DFT results

HSE06 predicts that Fr2ThI6 [P-3m1] (remark: doubtful) has a CBM effective mass of 1.47 m₀.
LDA+U predicts that orthorhombic MgCdZnS3 [Imm2] has a CBM effective mass of 0.18 m₀.
LDA gives monoclinic LuYO4 [Cm] (remark: doubtful) a CBM effective mass of 1.48 m₀.
r²SCAN predicts that cubic MgNbRuAl [F-43m] has a CBM effective mass of 0.32 m₀.
r²SCAN gives BaSr3Rh2H10 [Pmm2] a CBM effective mass of 1.05 m₀.
LDA gives tetragonal Pb2TiSnO6 [I4mm] a CBM effective mass of 0.30 m₀.
r²SCAN predicts that MgMnF4 [C2/c] has a CBM effective mass of 0.52 m₀.
AM05 predicts that Ga4AlP5 [R3m] has a CBM effective mass of 0.35 m₀.